The reaction HCl(g) → HCl(surface, split or whole) on α-quartz SiO2(10-10) with 7.6 vicinal silanols per nm², after adsorbing 3.1 HCl per nm² (1.31 nm² cell) was studied in (RPA+rSE)@PBEsol//r²SCAN+rVV10 (remark: not checked against measurements), where its integral reaction energy at this coverage, averaged from zero coverage equals -0.36 eV.